Simulation summary

When the formation of NH2NH* and H* from N2H4* on the Rh(111) slab with Cp preadsorbed at a surface density of 1.3 nm⁻² (A = 1.57 nm²) is calculated with harmonic transition-state theory on optB88-vdW//rev-vdW-DF2 (remark: the same calculation in rev-vdW-DF2 missed its lab check on clean surfaces' barriers; any barrier to entering the layer is left out), the base-10 logarithm of the reaction probability per incident gas molecule at 300 °C, if not blocked by the layer is 0.0. When the reaction Ir(cod)(Cp)* → Ir(cyclo[CCHCHCHCH])(cod)* + H* on Ir(211) precovered with 7.7 O per nm² (1.82 nm² cell, cod: 1,5-cyclooctadiene) is calculated with harmonic transition-state theory on optB88-vdW//rev-vdW-DF2 (remark: the same calculation in rev-vdW-DF2 missed its lab check on clean surfaces' barriers; the barrier may be too low, as DFT didn't follow the whole path; any barrier to entering the layer is left out; may be too fast, as any rise to the separated fragments isn't counted), the base-10 logarithm of the reaction probability per incident gas molecule at 300 °C, if not blocked by the layer is 0.0. We ran harmonic transition-state theory on r2SCAN+rVV10//rev-vdW-DF2 on the reaction Al(CH3)2Cl* → Al(CH3)2* + Cl* on Al/Ni-terminated NiAl(110) with 2.4 dmap (1-dimethylamino-2-propoxide) per nm² preadsorbed (1.64 nm² cell, dmap: 1-dimethylamino-2-propoxide) (remark: the same calculation in rev-vdW-DF2 missed its lab check on clean surfaces' barriers; the layer has a lower arrangement that the search missed; any barrier to entering the layer is left out; may be too fast, as any rise to the separated fragments isn't counted) and found that its base-10 logarithm of the reaction probability per incident gas molecule at 300 °C, if not blocked by the layer is -1.4. We ran harmonic transition-state theory on optB88-vdW//rev-vdW-DF2 on the reaction Ru(C6H6)(chd)* → Ru(C6H6)* + chd* on Ru(10-15) precovered with 5.9 O per nm² (1.69 nm² cell, chd: 1,3-cyclohexadiene) (remark: the same calculation in rev-vdW-DF2 missed its lab check on clean surfaces' barriers; the barrier may be far too high, as the path may not begin at the reactant's lowest pose; the layer rearranges into a higher form than its reference, and a lower one may exist; the search may have missed a lower arrangement of the layer; no saddle was found on the path; may be too fast, as any rise to the separated fragments isn't counted) and found that its base-10 logarithm of the reaction probability per incident gas molecule at 300 °C, if not blocked by the layer is 0.0. When the elementary step SiH3N(CH3)2* → SiH2N(CH3)2* + H* on the Co/Si-terminated CoSi(100) surface precovered by 2.6 acac nm⁻² (1.56 nm² cell, acac: acetylacetonate) is calculated with harmonic transition-state theory on RPBE//rev-vdW-DF2 (remark: any barrier to entering the layer is left out; may be too fast, as any rise to the separated fragments isn't counted), the base-10 logarithm of the reaction probability per incident gas molecule at 300 °C, if not blocked by the layer is -16.1. When the breakup of surface-bound CH3OH into adsorbed CH3 and OH fragments on the (321) face of molybdenum already carrying 2.7 CH2CHCH2 per square nanometer (A = 1.11 nm²) is calculated with harmonic transition-state theory on rev-vdW-DF2 (remark: this method missed its lab check on clean surfaces' barriers; a structure isn't fully relaxed; any barrier to entering the layer is left out), the base-10 logarithm of the reaction probability per incident gas molecule at 300 °C, if not blocked by the layer is -2.1. When Mo(PF3)6* dissociation to Mo(PF3)5* and PF3* on the silicon-terminated hexagonal MoSi2(10-11) surface is calculated with harmonic transition-state theory on RPBE//rev-vdW-DF2, the reactive sticking coefficient at 300 °C (log10) is -20.5. We ran harmonic transition-state theory on RPBE//rev-vdW-DF2 on surface reaction SiH3CH3* → CH3* + SiH3* over Si-terminated tetragonal WSi2(112) pre-covered by 8.0 Cl atoms per square nanometre (A = 1.24 nm²) (remark: the layer has a lower arrangement that the search missed; the surface itself rearranges; counts from the reactant's rearranged layer; the top may be too high, as its layer is in a higher form than the reactant's; may include a further rebuilding of the surface; only an estimate, as no saddle converged) and found that its base-10 logarithm of the reaction probability per incident gas molecule at 300 °C, if not blocked by the layer is -43.6.